Compound, Functional, Electron barrier from the first layer into the second [eV], Hole barrier from the first layer into the second [eV], Calculated first layer's gap [eV], Calculated second layer's gap [eV]
In0.1875Al0.125Ga0.6875As/In0.5625Ga0.4375As0.3125P0.6875 on GaAs(001), HSE06 with spin–orbit coupling, -0.0144, 0.223, 1.23, 1.44
"InxGa1−xAs (x = 0.1875)/InxAl1−xP (x = 0.6875) heterojunction, coherently strained to (001)-oriented InP", HSE06 with spin–orbit coupling, 0.630, 0.578, 0.626, 1.83